Relaxed structures from a DFT study of interstitial O near the interface of amorphous HfO2 on amorphous Al2O3

They can include metastable forms and reference structures, such as a clean host or a free molecule. Learned potentials proposed many of the starting structures, and made any amorphous part.

A periodic cell (Al52Hf40O159, charge -2), relaxed in r2SCAN:
251
Lattice="11 0 0 0 11 0 0 0 23.3476" pbc="T T T"
Al 3.312 7.072 0.013
O 0.804 4.486 0.13
Hf 0.097 6.541 0.192
Hf 1.253 9.457 0.368
O 2.486 0.138 0.529
Hf 4.742 2.413 0.495
O 9.774 3.091 0.521
O 3.776 5.368 0.502
O 7.249 7.277 0.691
Hf 4.672 9.906 0.718
Hf 8.267 1.87 0.856
O 10.192 8.279 1.146
Hf 8.18 8.971 1.109
O 1.795 7.509 1.177
O 4.493 7.731 1.259
O 8.691 0.012 1.544
O 7.6 4.961 1.554
O 1.073 1.902 1.692
O 6.399 9.863 1.721
Hf 5.43 5.849 1.84
O 5.174 3.825 2.01
O 10.331 5.709 2.037
O 4.441 1.311 2.063
Hf 0.168 3.757 2.13
O 1.088 9.71 2.427
O 3.637 9.918 2.471
Hf 2.473 0.662 2.741
O 7.129 1.773 2.676
O 1.744 4.362 3.032
Hf 3.006 8.04 2.993
Hf 10.809 8.134 3.136
O 8.477 8.995 3.172
Hf 8.484 5.232 3.305
O 3.999 6.308 3.33
Hf 7.431 10.877 3.359
O 9.606 3.455 3.482
O 6.674 6.444 3.47
Hf 5.313 2.633 3.698
O 1.367 7.063 3.728
O 3.522 1.796 4.19
O 9.462 6.91 4.199
O 7.163 3.981 4.347
O 1.308 0.806 4.417
O 8.988 0.522 4.508
O 4.525 4.229 4.642
Hf 2.608 5.226 4.588
Hf 7.484 7.918 4.725
O 6.401 9.752 4.729
O 3.252 8.688 4.847
O 10.834 9.075 4.919
Hf 8.424 2.489 5.041
O 6.467 1.587 5.198
Hf 10.816 0.039 5.442
O 1.943 3.537 5.579
Hf 5.702 5.557 5.671
O 7.728 6.081 5.82
O 5.755 7.594 5.822
Hf 4.652 9.293 6.018
O 4.206 0.269 6.113
Hf 2.645 1.626 6.111
O 10.026 5.05 6.118
O 1.284 6.042 6.061
Hf 10.485 7.161 6.117
O 10.309 2.056 6.157
O 8.622 8.59 6.208
O 3.785 5.965 6.404
O 1.426 10.996 6.825
O 8.109 3.14 6.905
Hf 0.633 4.117 6.997
O 4.356 2.804 7.066
Hf 5.67 1.235 7.235
O 0.894 8.199 7.319
O 9.918 10.593 7.37
O 7.753 0.802 7.539
O 6.238 4.955 7.529
Hf 8.4 5.071 7.491
Hf 7.938 9.819 7.568
Hf 2.52 6.954 7.664
O 5.902 10.099 7.697
O 1.574 2.408 7.837
O 3.688 8.69 7.808
O 9.574 6.886 7.876
Hf 9.463 1.777 8.071
O 10.067 3.796 8.416
O 1.504 5.308 8.393
Hf 0.632 9.93 8.372
O 3.838 0.749 8.653
Hf 4.919 3.961 8.73
O 6.009 2.276 9.025
O 4.155 5.852 9.326
O 10.961 0.778 9.369
O 8.392 9.235 9.364
Hf 4.256 9.901 9.422
O 8.331 5.45 9.535
Hf 2.21 1.634 9.61
O 3.156 3.494 9.681
O 2.108 10.323 9.748
O 2.255 7.289 9.896
Hf 9.415 7.308 9.871
O 10.989 8.64 9.906
O 8.861 2.169 9.975
O 5.782 8.417 10.004
Hf 2.185 5.212 10.283
Hf 9.544 4.043 10.526
O 5.785 10.891 10.468
O 0.75 3.818 10.567
O 5.593 3.921 10.86
Hf 4.523 7.114 10.877
Hf 5.635 1.83 11.042
O 10.471 6.024 11.016
Hf 7.229 9.582 11.053
O 3.712 1.5 11.244
O 3.623 8.936 11.232
Hf 10.126 0.853 11.308
Hf 1.491 8.901 11.369
O 1.258 1.462 11.548
O 8.351 7.824 11.48
O 8.149 0.314 11.744
O 3.196 5.895 12.005
O 6.116 6.466 12.037
O 10.128 2.702 12.112
O 8.208 4.397 12.061
Al 6.477 4.714 12.125
O 10.913 10.108 12.051
Al 0.828 3.17 12.22
Al 2.723 1.223 12.712
Al 10.711 6.256 12.772
O 1.095 7.403 12.753
O 6.367 2.05 12.88
Al 7.479 7.283 12.979
O 6.866 9.052 12.968
O 0.583 4.753 13.118
O 2.08 10.451 13.075
Al 8.017 1.31 13.377
O 2.155 2.874 13.379
O 9.05 6.298 13.578
Al 2.704 6.565 13.612
O 4.153 0.664 13.705
O 9.779 0.709 13.664
O 6.586 4.661 13.909
O 3.457 8.153 13.932
Al 0.287 10.615 13.857
Al 8.358 4.514 14.017
Al 3.477 9.976 14.154
O 8.587 2.778 14.322
O 7.045 0.373 14.543
O 4.34 5.884 14.506
Al 5.505 1.414 14.618
Al 6.824 9.629 14.642
Al 1.429 4.065 14.685
O 6.765 7.35 14.759
O 0.77 1.124 14.967
Al 10.144 2.046 14.964
Al 4.841 7.548 14.996
O 0.031 9.342 14.97
O 1.888 5.822 15.056
O 5.111 9.436 15.102
Al 5.378 4.651 15.191
O 10.745 3.777 15.362
O 5.162 2.951 15.511
O 8.204 9.194 15.694
O 2.866 10.615 15.698
O 8.394 5.173 15.872
Al 2.195 1.268 16.01
O 2.288 3.162 15.972
Al 8.194 7.304 15.953
O 5.188 0.727 16.307
O 9.956 7.055 16.262
O 9.445 1.197 16.379
Al 0.023 8.484 16.439
Al 10.197 5.16 16.479
Al 8.959 10.468 16.64
O 4.318 7.476 16.686
Al 4.33 10.214 16.733
Al 2.188 6.283 16.784
O 5.865 5.11 16.897
O 1.573 7.928 17.17
O 0.719 5.433 17.349
Al 5.343 2.105 17.397
Al 7.537 4.665 17.384
O 7.088 2.871 17.502
O 7.381 7.286 17.54
O 2.78 1.55 17.65
O 10.3 9.772 17.555
Al 8.417 1.758 17.678
Al 2.614 3.409 17.707
O 3.177 5.27 17.845
Al 5.651 7.768 17.808
O 5.606 9.492 17.757
O 7.812 0.109 17.857
O 9.641 4.334 18.005
O 3.126 10.038 18.142
O 4.373 3.326 18.421
Al 4.888 5.121 18.409
Al 2.181 8.703 18.653
O 5.163 0.903 18.84
Al 6.508 10.506 18.907
O 1.322 3.46 18.968
Al 0.268 4.897 19.022
Al 3.27 0.525 19.119
O 7.676 5.21 19.1
O 9.12 2.105 19.213
O 5.36 6.703 19.181
Al 10.786 10.427 19.176
Al 7.893 7.106 19.336
O 0.988 0.636 19.376
Al 8.851 3.911 19.64
O 9.571 7.269 19.605
O 0.734 9.025 19.613
O 7.181 8.955 19.637
O 1.046 6.266 19.922
O 3.056 7.923 19.954
Al 1.219 2.153 20.171
O 2.968 1.891 20.298
Al 4.045 3.292 20.316
O 5.414 4.53 20.253
Al 0.001 7.641 20.42
O 9.567 10.799 20.387
O 6.863 0.355 20.562
O 10.334 4.28 20.55
O 3.988 10.5 20.608
Al 8.377 1.31 20.652
Al 2.642 6.312 20.732
O 7.935 3.125 20.977
Al 5.735 6.139 21.004
O 2.965 4.527 21.051
O 7.268 7.029 21.119
Al 5.23 0.635 21.222
Al 4.027 8.808 21.226
Al 7.151 8.795 21.381
O 5.099 2.443 21.481
Al 6.459 3.574 21.709
O 4.28 6.908 21.701
O 0.589 2.378 21.855
O 5.597 9.137 22.131
Al 9.665 10.61 22.122
O 0.142 8.123 22.157
Al 10.455 3.831 22.322
O 8.726 1.073 22.393
O 1.935 6.308 22.393
O 6.377 5.155 22.493
O 8.456 9.355 22.46
O 9.494 5.538 22.717
Al 2.533 4.525 22.846
O 3.063 8.884 22.786
O 0.18 10.942 22.916
O 5.135 0.536 23.005
O 2.862 2.783 23.216
Al 1.415 1.512 23.283
O 6.713 2.729 23.335
Al 7.836 5.779 23.308

A periodic cell (Al52Hf40O159, charge -1, net moment 1 μB), relaxed in r2SCAN:
251
Lattice="11 0 0 0 11 0 0 0 23.3476" pbc="T T T"
Al 3.331 7.118 0.014
O 0.801 4.504 0.147
Hf 0.093 6.546 0.23
Hf 1.236 9.47 0.369
Hf 4.74 2.38 0.499
O 9.74 3.093 0.529
O 3.792 5.414 0.516
O 2.478 0.144 0.561
O 7.189 7.271 0.647
Hf 8.23 1.87 0.849
Hf 4.578 9.951 0.888
Hf 8.127 8.958 1.102
O 1.794 7.547 1.169
O 10.14 8.266 1.153
O 4.472 7.797 1.292
O 8.648 0.002 1.515
O 7.551 4.974 1.564
O 1.052 1.924 1.7
O 6.363 9.837 1.77
Hf 5.4 5.851 1.862
O 5.139 3.813 2.008
O 10.273 5.681 2.03
O 4.421 1.273 2.074
Hf 0.131 3.768 2.151
O 1.02 9.756 2.411
O 3.568 9.946 2.604
O 7.093 1.77 2.656
Hf 2.423 0.713 2.782
Hf 2.938 8.033 3.049
O 1.702 4.384 3.055
Hf 10.726 8.231 3.159
O 8.472 9.01 3.174
Hf 8.459 5.246 3.313
O 3.946 6.311 3.328
Hf 7.418 10.887 3.371
O 9.579 3.468 3.508
O 6.646 6.461 3.48
Hf 5.3 2.642 3.708
O 1.27 7.113 3.717
O 3.497 1.831 4.201
O 9.434 6.927 4.207
O 1.282 0.839 4.448
O 7.136 3.985 4.351
O 8.976 0.547 4.511
O 4.514 4.247 4.645
Hf 2.597 5.211 4.614
Hf 7.464 7.928 4.741
O 6.38 9.759 4.73
O 3.209 8.62 4.92
O 10.799 9.123 4.956
Hf 8.404 2.508 5.065
O 6.457 1.591 5.198
Hf 10.791 0.079 5.481
O 1.926 3.54 5.6
Hf 5.69 5.565 5.696
O 7.714 6.084 5.825
O 5.741 7.602 5.842
Hf 4.633 9.3 6.032
O 4.191 0.277 6.109
Hf 2.638 1.641 6.147
O 10.019 5.071 6.137
O 1.282 6.059 6.064
Hf 10.482 7.176 6.121
O 10.29 2.078 6.186
O 8.597 8.608 6.221
O 3.778 5.953 6.432
O 1.413 0.016 6.85
O 8.089 3.161 6.926
Hf 0.62 4.133 7.017
O 4.347 2.818 7.067
Hf 5.657 1.242 7.241
O 0.882 8.215 7.332
O 9.902 10.615 7.402
O 7.736 0.817 7.545
Hf 8.393 5.094 7.508
O 6.234 4.977 7.555
Hf 7.922 9.832 7.587
Hf 2.514 6.973 7.671
O 5.884 10.114 7.701
O 3.679 8.706 7.832
O 1.566 2.428 7.859
O 9.564 6.912 7.884
Hf 9.441 1.792 8.097
O 10.052 3.811 8.431
O 1.492 5.33 8.404
Hf 0.622 9.944 8.392
O 3.814 0.77 8.656
Hf 4.904 3.974 8.734
O 5.99 2.287 9.028
O 4.135 5.864 9.334
O 10.957 0.802 9.395
O 8.383 9.255 9.383
Hf 4.244 9.927 9.437
Hf 2.188 1.65 9.636
O 8.335 5.473 9.553
O 3.158 3.498 9.71
O 2.095 10.342 9.772
O 2.244 7.309 9.915
Hf 9.409 7.33 9.882
O 10.979 8.663 9.928
O 8.855 2.184 10.005
O 5.772 8.443 10.014
Hf 2.178 5.226 10.292
Hf 9.554 4.061 10.533
O 5.788 10.916 10.462
O 0.757 3.806 10.559
O 5.595 3.933 10.866
Hf 4.511 7.138 10.876
Hf 5.612 1.846 11.045
O 10.49 6.043 11.017
Hf 7.217 9.602 11.071
O 3.615 8.957 11.247
Hf 10.113 0.878 11.331
O 3.7 1.474 11.275
Hf 1.488 8.915 11.385
O 8.345 7.85 11.493
O 1.245 1.461 11.596
O 8.14 0.332 11.773
O 3.185 5.922 12.007
O 6.109 6.49 12.031
O 10.142 2.732 12.136
O 8.215 4.416 12.059
Al 6.485 4.749 12.107
O 10.894 10.114 12.088
Al 0.846 3.197 12.226
Al 2.697 1.23 12.748
Al 10.715 6.272 12.775
O 1.076 7.445 12.816
O 6.335 2.024 12.902
Al 7.465 7.308 12.982
O 6.839 9.074 12.989
O 0.613 4.785 13.113
O 2.065 10.407 13.111
O 2.219 2.939 13.345
Al 8.005 1.319 13.403
O 9.05 6.329 13.572
Al 2.706 6.562 13.616
O 9.771 0.737 13.666
O 4.103 0.665 13.77
O 6.6 4.67 13.887
O 3.465 8.145 13.949
Al 0.278 10.655 13.853
Al 8.367 4.534 13.997
Al 3.469 9.956 14.193
O 8.599 2.8 14.325
O 4.356 5.868 14.497
O 7.03 0.386 14.592
Al 5.504 1.411 14.576
Al 1.502 4.063 14.683
Al 6.82 9.631 14.678
O 0.861 1.181 14.832
O 6.745 7.332 14.758
Al 10.197 2.103 14.903
Al 4.847 7.535 14.992
O 1.93 5.813 15.071
Al 5.415 4.661 15.178
O 5.104 9.435 15.157
O 10.786 9.625 15.194
O 10.811 3.795 15.347
O 5.259 2.943 15.492
O 8.222 9.156 15.654
O 2.822 10.552 15.741
O 8.439 5.202 15.833
Al 8.224 7.293 15.907
Al 2.211 1.247 16
O 2.369 3.134 15.968
O 10.007 7.069 16.211
O 9.651 1.212 16.337
O 5.061 0.752 16.358
Al 10.255 5.179 16.449
Al 9.275 10.417 16.396
Al 0.059 8.469 16.495
O 4.292 7.41 16.683
Al 2.278 6.263 16.793
Al 4.285 10.193 16.809
O 5.895 5.052 16.904
O 1.621 7.918 17.152
Al 5.501 2.235 17.257
O 0.756 5.471 17.345
O 7.245 2.87 17.391
Al 7.619 4.683 17.36
O 7.402 7.213 17.506
Al 8.531 1.685 17.593
O 10.364 9.71 17.636
O 8.014 0.011 17.661
O 2.622 1.492 17.699
Al 2.61 3.353 17.73
Al 5.657 7.681 17.78
O 5.595 9.419 17.8
O 3.208 5.2 17.872
O 9.651 4.381 17.979
O 3.074 10.033 18.2
O 4.413 3.221 18.393
Al 4.92 5.039 18.428
O 5.583 0.877 18.528
Al 2.171 8.65 18.669
Al 6.757 10.402 18.733
O 1.26 3.477 18.935
Al 0.253 4.955 19.008
O 7.674 5.173 19.1
Al 2.831 0.481 19.225
O 9.164 2.072 19.166
O 5.362 6.648 19.169
Al 10.762 10.379 19.232
Al 7.971 7.06 19.299
O 0.966 0.61 19.517
O 7.442 8.927 19.536
Al 8.866 3.879 19.608
O 9.666 7.098 19.574
O 0.754 9 19.672
O 1.108 6.252 19.938
O 3.089 7.906 19.949
Al 1.111 2.251 20.203
O 5.399 4.475 20.247
O 2.859 1.955 20.28
Al 4.045 3.226 20.344
O 6.849 0.359 20.39
O 9.551 10.794 20.419
O 10.339 4.246 20.546
Al 0.032 7.591 20.455
Al 8.371 1.307 20.605
O 3.864 10.605 20.574
Al 2.695 6.298 20.753
O 7.921 3.083 20.916
Al 5.755 6.119 20.98
O 3.006 4.519 21.087
O 7.273 7.04 21.062
Al 4.007 8.865 21.18
Al 5.305 0.372 21.335
Al 7.219 8.796 21.271
O 5.125 2.29 21.42
Al 6.439 3.511 21.658
O 4.339 6.955 21.718
O 5.637 9.36 21.805
O 0.551 2.397 21.902
O 0.133 8.11 22.178
Al 9.627 10.631 22.162
Al 10.433 3.859 22.346
O 8.64 1.065 22.371
O 6.415 5.118 22.419
O 1.963 6.327 22.404
O 8.432 9.35 22.456
O 9.487 5.542 22.72
O 3.105 8.936 22.787
Al 2.543 4.547 22.873
O 0.155 10.958 22.932
O 5.181 0.49 23.098
O 2.867 2.793 23.231
Al 1.405 1.53 23.303
O 6.686 2.739 23.318
Al 7.816 5.757 23.307

A periodic cell (Al52Hf40O159, charge -1, net moment 1 μB), relaxed in r2SCAN:
251
Lattice="11 0 0 0 11 0 0 0 23.3476" pbc="T T T"
Al 3.281 7.042 0.011
O 0.771 4.465 0.167
Hf 0.079 6.512 0.22
Hf 1.183 9.431 0.37
O 3.776 5.33 0.494
O 2.409 0.104 0.569
Hf 4.691 2.443 0.558
O 9.711 3.096 0.567
O 7.223 7.246 0.688
Hf 8.203 1.859 0.791
Hf 4.62 9.833 0.768
O 10.18 8.277 1.143
Hf 8.157 8.945 1.065
O 1.774 7.483 1.176
O 4.449 7.715 1.257
O 8.646 0.012 1.487
O 7.542 4.938 1.567
O 1.026 1.895 1.713
O 6.377 9.821 1.701
Hf 5.389 5.856 1.886
O 10.268 5.69 2.045
O 4.357 1.378 2.131
O 5.147 3.841 2.053
Hf 0.125 3.742 2.166
O 1.07 9.678 2.444
O 3.623 9.923 2.515
O 7.058 1.753 2.636
Hf 2.43 0.669 2.767
Hf 2.928 8.053 3.023
O 1.704 4.369 3.052
O 8.479 8.998 3.149
Hf 10.736 8.162 3.155
Hf 8.449 5.231 3.312
O 3.942 6.327 3.342
Hf 7.424 10.876 3.319
O 9.577 3.47 3.534
O 6.639 6.448 3.489
Hf 5.269 2.635 3.735
O 1.293 7.075 3.744
O 3.473 1.812 4.242
O 9.421 6.914 4.218
O 1.258 0.814 4.426
O 7.133 3.986 4.365
O 8.953 0.541 4.503
Hf 2.576 5.228 4.606
O 4.493 4.252 4.659
Hf 7.461 7.937 4.725
O 6.365 9.765 4.683
O 3.2 8.681 4.882
O 10.795 9.095 4.942
Hf 8.392 2.502 5.071
O 6.435 1.616 5.228
Hf 10.776 0.06 5.46
O 1.908 3.549 5.603
Hf 5.682 5.576 5.686
O 7.703 6.101 5.839
O 5.731 7.614 5.822
Hf 4.629 9.312 6.009
O 4.179 0.282 6.135
Hf 2.617 1.641 6.141
O 1.273 6.063 6.085
Hf 10.474 7.183 6.128
O 10.28 2.062 6.181
O 10.014 5.081 6.154
O 8.584 8.627 6.207
O 3.771 5.973 6.428
O 1.402 0.018 6.838
O 8.095 3.167 6.935
Hf 0.62 4.145 7.027
O 4.329 2.824 7.077
Hf 5.653 1.252 7.236
O 0.88 8.219 7.335
O 9.901 10.612 7.403
Hf 8.383 5.103 7.509
O 7.736 0.821 7.55
O 6.224 4.985 7.552
Hf 7.922 9.836 7.59
Hf 2.513 6.976 7.675
O 5.885 10.118 7.692
O 3.676 8.713 7.821
O 1.56 2.435 7.872
O 9.547 6.934 7.887
Hf 9.443 1.795 8.088
O 10.054 3.812 8.435
O 1.491 5.338 8.421
Hf 0.626 9.95 8.381
O 3.825 0.782 8.674
Hf 4.893 3.983 8.72
O 5.996 2.307 9.018
O 4.123 5.875 9.325
O 10.966 0.805 9.394
O 8.39 9.258 9.385
Hf 4.257 9.929 9.42
Hf 2.2 1.658 9.637
O 8.348 5.477 9.562
O 3.158 3.51 9.729
O 2.104 10.342 9.767
O 2.24 7.322 9.925
Hf 9.418 7.341 9.884
O 10.985 8.671 9.927
O 8.869 2.186 10.012
O 5.786 8.447 9.998
Hf 2.173 5.238 10.305
O 5.806 10.927 10.448
Hf 9.572 4.062 10.527
O 0.756 3.806 10.562
O 5.605 3.947 10.858
Hf 4.527 7.14 10.863
Hf 5.622 1.859 11.022
O 10.512 6.054 11.013
Hf 7.223 9.608 11.064
O 3.637 8.96 11.237
Hf 10.133 0.879 11.313
O 3.719 1.483 11.283
Hf 1.512 8.913 11.362
O 8.365 7.87 11.506
O 1.264 1.468 11.6
O 8.17 0.319 11.774
O 3.2 5.948 12.008
O 6.131 6.496 12.012
O 8.242 4.417 12.056
Al 6.515 4.759 12.082
O 10.925 10.127 12.076
O 10.159 2.717 12.157
Al 0.861 3.199 12.227
Al 2.718 1.246 12.753
Al 10.73 6.286 12.77
O 1.093 7.458 12.825
O 6.368 2.029 12.877
Al 7.468 7.319 12.977
O 6.802 9.074 12.974
O 0.633 4.799 13.103
O 2.101 10.419 13.11
O 2.251 2.965 13.335
Al 8.031 1.316 13.389
O 9.062 6.337 13.569
Al 2.716 6.59 13.615
O 9.768 0.705 13.705
O 4.136 0.676 13.773
Al 0.322 10.666 13.814
O 6.627 4.689 13.866
Al 8.392 4.54 13.983
O 3.479 8.175 13.97
Al 3.497 9.979 14.2
O 8.61 2.802 14.322
Al 5.543 1.423 14.524
O 4.373 5.896 14.473
O 7.034 0.39 14.574
Al 1.526 4.08 14.67
Al 6.842 9.631 14.661
O 0.895 1.206 14.766
O 6.739 7.338 14.754
Al 10.219 2.121 14.881
Al 4.858 7.557 14.996
Al 5.435 4.699 15.134
O 1.961 5.818 15.076
O 5.127 9.472 15.193
O 10.87 9.628 15.171
O 10.829 3.815 15.324
O 5.239 2.966 15.385
O 8.306 9.128 15.53
O 2.874 10.626 15.743
O 8.448 5.222 15.819
Al 8.247 7.29 15.882
Al 2.183 1.276 15.994
O 2.377 3.139 15.97
O 10.036 7.062 16.195
Al 9.402 10.42 16.233
O 9.773 1.24 16.342
Al 10.276 5.186 16.436
Al 0.096 8.449 16.48
O 5.19 0.823 16.564
O 4.306 7.37 16.68
Al 2.31 6.239 16.808
Al 4.303 10.293 16.826
O 5.903 4.962 16.901
Al 5.552 2.432 17.104
O 1.649 7.899 17.145
O 7.301 2.859 17.321
O 0.775 5.452 17.347
Al 7.668 4.687 17.36
O 8.066 10.945 17.379
O 7.393 7.244 17.484
Al 8.564 1.633 17.559
O 10.387 9.703 17.582
O 2.556 1.48 17.705
Al 2.59 3.333 17.741
Al 5.646 7.698 17.775
O 5.568 9.454 17.81
O 3.235 5.147 17.89
O 9.63 4.403 17.965
O 3.057 10.041 18.198
O 4.458 3.131 18.382
Al 4.95 5.028 18.453
Al 6.943 10.278 18.505
Al 2.158 8.646 18.667
O 1.232 3.466 18.934
Al 0.22 4.945 19.008
O 9.186 2.042 19.134
O 7.648 5.168 19.101
Al 2.721 0.459 19.231
O 6.678 0.886 19.248
O 5.37 6.661 19.151
Al 10.708 10.356 19.202
Al 7.94 7.078 19.337
O 0.901 0.592 19.542
O 7.461 8.952 19.507
Al 8.837 3.824 19.596
O 9.645 7.069 19.556
O 0.723 8.987 19.65
O 1.08 6.235 19.93
O 3.064 7.886 19.939
Al 1.046 2.251 20.212
O 5.32 4.505 20.245
O 2.816 1.929 20.267
Al 3.99 3.222 20.332
O 9.438 10.743 20.332
Al 0.003 7.575 20.445
Al 8.157 1.242 20.485
O 10.303 4.196 20.547
O 3.871 10.572 20.563
O 7.788 3.032 20.802
Al 2.663 6.26 20.753
Al 5.746 6.159 20.984
O 6.838 0.004 21.093
O 2.926 4.468 21.074
O 7.197 7.173 21.051
Al 3.95 8.818 21.21
Al 7.114 9.009 21.269
Al 5.158 0.476 21.399
O 5.08 2.304 21.383
Al 6.392 3.522 21.639
O 4.258 6.873 21.696
O 0.531 2.38 21.919
O 5.497 9.161 22.07
Al 9.592 10.687 22.088
O 0.111 8.056 22.164
O 8.722 1.184 22.293
Al 10.404 3.817 22.361
O 6.45 5.135 22.37
O 1.916 6.264 22.402
O 8.441 9.374 22.451
O 9.471 5.505 22.715
O 2.998 8.864 22.769
Al 2.495 4.493 22.865
O 0.131 10.917 22.878
O 5.006 0.532 23.141
O 2.827 2.75 23.226
Al 1.369 1.487 23.311
O 6.632 2.732 23.285
Al 7.817 5.737 23.327
